Computed values

crystal; space group; system; method; result
Sc3Ga5BAl3N12; P31m, #157; (10-10)-plane biaxial strain: -3%; PBEsol; "E_strained − E_unstrained 21.15 meV atom⁻¹; half-trace of the in-plane stress tensor (compression negative) -9.771 GPa"
double perovskite MgLa2TiO6; -; +1% [100] uniaxial strain; MACE-MPA-0+D3(BJ) (machine-learned potential); "E_strained − E_unstrained 0.844 meV atom⁻¹; uniaxial tensile stress (negative in compression) 2.223 GPa"
GaAs; -; (110)-plane biaxial strain: -0.75%; PBE; "E_strained − E_unstrained 1.282 meV atom⁻¹; half-trace of the in-plane stress tensor (compression negative) -1.044 GPa"
PdNiSi2; Pmn2_1, #31; +0.5% [001] uniaxial strain; MACE-MPA-0 (machine-learned potential); "E_strained − E_unstrained 0.150 meV atom⁻¹; uniaxial tensile stress (negative in compression) 0.711 GPa"
In2Al5As5Sb2; R3m, #160; +2% equibiaxial strain in (0001), other strain components zero; PBE; "E_strained − E_unstrained 8.636 meV atom⁻¹; half-trace of the in-plane stress tensor (compression negative) 2.458 GPa"
K2Sr3La2O7; Immm, #71; -1.2% [100] uniaxial strain; optB88-vdW; "E_strained − E_unstrained 1.060 meV atom⁻¹; uniaxial tensile stress (negative in compression) -1.514 GPa"
ordered W0.5Mo0.5S2; P-3m1, #164; (0001)-plane biaxial strain: -0.5%; PBE+D3(BJ); "E_strained − E_unstrained 0.803 meV atom⁻¹; half-trace of the in-plane stress tensor (compression negative) -1.490 GPa"
Ag6InSn; P4/mmm; +2% biaxial strain in the (001) plane; PET-OMat-S (machine-learned potential); "E_strained − E_unstrained 0.908 meV atom⁻¹; half-trace of the in-plane stress tensor (compression negative) 0.396 GPa"
WSe3; P4/mbm; -0.75% biaxial strain in the (001) plane; PBE+D3(BJ); "E_strained − E_unstrained 0.274 meV atom⁻¹; half-trace of the in-plane stress tensor (compression negative) -0.146 GPa"
MoTe2; -; sheet, +2.4% biaxial strain in its plane; PET-OMat-S (machine-learned potential); "E_strained − E_unstrained 13.04 meV atom⁻¹; avg. in-plane σ_2D (tension > 0) 2.271 N/m"
Ga5Al2P2As5; R3m, #160; -1.5% [1-100] uniaxial strain; PET-MAD-S 1.6+D3(BJ) (machine-learned potential); "E_strained − E_unstrained 1.806 meV atom⁻¹; uniaxial tensile stress (negative in compression) -1.727 GPa"
GeSiO4; Cmmm; -1% biaxial strain in the (100) plane; rigid-ion Morse (force field); "E_strained − E_unstrained 3.229 meV atom⁻¹; half-trace of the in-plane stress tensor (compression negative) -5.929 GPa"
GaAl4P5; I-4m2; +0.5% biaxial strain in the (001) plane; AM05; "E_strained − E_unstrained 0.416 meV atom⁻¹; half-trace of the in-plane stress tensor (compression negative) 0.635 GPa"
ordered Sn0.125Si0.375Ge0.5; Amm2, #38; (001)-plane biaxial strain: -1.2%; PET-OMAD-S (machine-learned potential); "E_strained − E_unstrained 2.097 meV atom⁻¹; half-trace of the in-plane stress tensor (compression negative) -1.254 GPa"
MgGeN2; P3m1; +3% biaxial strain in the (0001) plane; PBEsol; "E_strained − E_unstrained 19.17 meV atom⁻¹; half-trace of the in-plane stress tensor (compression negative) 8.216 GPa"
Cs2AgTaS4; Fddd; +3% uniaxial strain along [100]; PET-OMAD-S (machine-learned potential); "E_strained − E_unstrained 4.704 meV atom⁻¹; uniaxial tensile stress (negative in compression) 1.575 GPa"